Task: estimate the PBEsol+D3 result for SnSi<sub>6</sub>C<sub>7</sub> (space group R3m, #160) (-1.5% strain applied along the [0001] axis).
Answer: calculated band gap E<sub>g</sub> 0.4 eV

Q: What does HSE06@PBE give for a free-standing 2D crystal of BN (biaxially strained in plane by -1.5%)?
A: The valence band maximum below the vacuum level is 6.6 eV.

Q: What does PET-OMat-S (machine-learned potential) give for Sc<sub>2</sub>MgC<sub>2</sub> (space group P-6m2, #187)?
A: The E<sub>form</sub> is 0.1 eV/atom.

Q: What does MACE-MPA-0 (machine-learned potential) give for zinc-blende ZnS (space group F-43m, #216)?
A: The relative energy vs. the P63mc polymorph is -3.07 meV atom⁻¹.

Task: estimate the PBE+D3(BJ) result for 2H-SnS<sub>2</sub> (-0.8% equibiaxial strain in (0001)).
Answer: E<sub>strained</sub> − E<sub>unstrained</sub> 1.399 meV atom⁻¹ and direction-averaged in-plane stress σ<sub>ip</sub> (positive for tension) -1.212 GPa

Q: What does HSE06@PBE give for a free-standing 2D crystal of Hf<sub>2</sub>SSe<sub>3</sub> (biaxially strained in plane by +6%)?
A: The E<sub>vac</sub> − E<sub>CBM</sub> is 4.5 eV.

Task: estimate the GGA-PBE result for Cu2AuAl (space group Fm-3m) (at 2.5 GPa).
Answer: atomic volume 14 A^3/atom

Q: What does PBE+U give for Fe3SO6 (space group R3)?
A: The E<sub>form</sub> is -1.4 eV/atom.